Simulation summary

Zr₂IrSi₂ [Immm] by MS1 (remark: doubtful: it includes the strain energy of another functional's geometry) => formation energy -0.97 eV/atom
SrLaZn₂Si₂ [Pmma] by DFT-PBEsol => formation energy -0.54 eV/atom
Ti₂Fe₂Rh₂ZnAl [P-4m2] by DFT (r2SCAN) (remark: doubtful) => formation energy -0.53 eV/atom
TiVS₂ [P312] by MACE-MPA-0 (machine-learned potential) => formation energy -1.14 eV/atom
Lu2ZnSi [P4/mmm] by SevenNet-0 (machine-learned potential) => formation energy -0.52 eV/atom
ordered HfSe₁.₂₅S₀.₇₅ [Pm], ordering with Pm symmetry, 46% of pairs unlike by r2SCAN+D3(BJ) => formation energy -1.67 eV/atom
Cu8In2Sb [C2/m] by DFT (r2SCAN) (remark: doubtful: it includes the strain energy of another functional's geometry) => formation energy 0.11 eV/atom
Fr₄CuBr₃ [Cmmm] by PET-MAD-S 1.6+D3(BJ) (machine-learned potential) (remark: doubtful: it relaxed to a cell whose proportions differ from the given one's by over 8%) => formation energy -1.36 eV/atom
Sc₆Ru₃Au₂ [Immm] by hybrid DFT (HSE06) => formation energy -0.68 eV/atom
LaCuS₃ [R-3c] by hybrid DFT (HSE06) (remark: doubtful: it includes the strain energy of another functional's geometry) => formation energy -1.09 eV/atom
Ag₂Te₂S [C2/m] by DFT-PBEsol => formation energy 0.03 eV/atom
BaAlInPo₄ [P4₂22] by SCAN (remark: doubtful: it includes the strain energy of another functional's geometry) => formation energy -0.64 eV/atom
B2Sc3N4P [I-4m2] by DFT-PBEsol => formation energy -1.01 eV/atom
Mg₆AgGa₂ [P-62m] by MS1 => formation energy -0.18 eV/atom
RbIBr [Cm] by DFT-PBEsol => formation energy -1.28 eV/atom
ZrNb2Mn [P4/mmm] by vdW-DF2 => formation energy -0.01 eV/atom